| compound | system | theory | remark | Bader charge of Rh (ground state) [e] | Bader charge of Rh (with the core hole, counting its charge) [e] |
|---|---|---|---|---|---|
| bare Rh(111) surface | surface Rh atom (bonded to 9 Rh, and to O of the adsorbate; level with the adsorbate-free surface's top heavy atom) beside intact adsorbed dicobalt hexacarbonyl tert-butylacetylene, surface concentration Γ = 1.01 nm⁻² | r2SCAN on r2SCAN+rVV10 geometries | at best metastable, as a reacted form is lower | 0.11 | -0.03 |